Calculated properties

Crystal & System & Method & Remark & −ΔE for the capture of 2 free H atoms, with q = 0 before and after capture [eV] & Binding energy relative to 2 free H atoms (positive if bound), Fermi level at the CBM of GaAs [eV] \\
\hline
an As vacancy with added 2 H near the interface of Al2O3 on Ga-terminated GaAs(001) & 1.7 Å into the GaAs from interface 1, the upper cation-terminated (001) face of GaAs against Al2O3 & HISS & one site in one model; the defect moves or rebonds away from this site; includes a wider rearrangement of the stack; not checked against measurements & 6.02 & 5.74 \\